Calculated properties

amorphous form of InGaZnO4, O atom (bonded to 2 In and 1 Ga; 2.99 Å from the defect) at interstitial H (charge -1; as H on metal; nearest metals Zn at 1.7 Å, In at 1.9 Å, Zn at 2.7 Å, In at 2.9 Å and Ga at 3.3 Å)
functional: HSE06 on r²SCAN geometries
remark: such values missed their lab check; a learned potential made the glass; usually not the lowest form at this charge; includes a lasting rearrangement of the glass
¹⁷O quadrupolar coupling constant C_Q: 6.10 MHz